Calculated properties

[RPBE] Pb2LiRbCl6 [P4/mmm]: calculated energy band gap = 2.52 eV
[revPBE] BePtO3 [Cmcm], at 4 GPa: calculated energy band gap = 0.83 eV
[GW (G₀W₀@PBE)] NaCl, lattice fixed to that of NaBr: calculated energy band gap = 7.61 eV; vs measured: unstrained NaCl (rock-salt, Fm-3m): band gap = 8.5 eV (approximate)
[GGA-PBE] ordered PbTe0.5S0.5 [R-3m]: calculated energy band gap = 0.72 eV